Simulation summary

When the reaction [C4H9O3P]H* + Ru(EtCp)(dmpd) → [C4H9O3P]Ru(EtCp)* + Hdmpd (Ru(EtCp)(dmpd) = (2,4-dimethylpentadienyl)(ethylcyclopentadienyl)ruthenium) at a full inhibitor layer of butylphosphonic acid (bound by BuPO3H2 + OH* → PC4H10O3* + H2O; 3.4 per nm²) on amorphous SiO2 with 4.1 OH per nm² (1.45 nm² cell, gas at 10 Pa) is calculated with transition-state theory on rev-vdW-DF2//r2SCAN+rVV10 (remark: not checked against measurements; a higher saddle may lie on the way; an unconfirmed saddle; one patch of a glass that a learned potential made; the slab has a lower form; with estimated vibrations), the Arrhenius activation energy of the reaction from the adsorbed state (250 °C) is 1.68 eV, the log10 of the rate constant of the reaction from the adsorbed state in s⁻¹ (250 °C) is -1.9, the log10 of the reverse rate constant in s⁻¹ (250 °C) is 1.2 and the log10 of the forward rate per site in s⁻¹, ignoring the reverse reaction (250 °C) is -10.9.